First-principles data

According to vdW-DF2, B2 CoTi (space group Pm-3m) has a near-Fermi-level density of states (DOS, window half-width ≈ 0.2 eV) of 0.927 states/eV per atom, an average Fermi velocity of 3.380 10⁵ m/s, a spin polarization P close to the Fermi level of 44.58 % and a largest local spin magnetic moment μ_spin of 0.917 μ_B. At the DFT (LDA) level, a (110)-oriented surface of beryllium cobalt silicide (BeCo2Si) (space group Fm-3m, no. 225) (5.6 Å thin film) shows a WF of 5.33 eV. According to DFT (PBEsol), the (001) surface of GaAl4 (space group C2/m) (18.2 Å film) has a WF of 4.23 eV. According to DFT (PBE), Ba2ScCAs (space group P-6m2, no. 187) has a lowest zone-center optical phonon frequency (negative if imaginary) of 12.36 cm-1. According to DFT (PBEsol), the (100) surface of NbIrSi (space group Pnma) (6.4 Å film) has a γ_surf of 3.32 J m-2. According to DFT (PBEsol), In2AlNAs2 (space group Imm2) has a near-Fermi-level density of states (DOS, window half-width ≈ 0.2 eV) of 0.090 states/eV per atom. At the PET-OMat-S (machine-learned potential) level, the (010) surface of GdScSi2 (space group Amm2) (6.3 Å film) shows a γ_surf of 1.55 J m-2. At the DFT (LDA) level, the (100) surface of In (space group I4/mmm) (13.4 Å film) shows a WF of 4.15 eV. Measurements on In (I4/mmm) find a work function of 4.1 eV.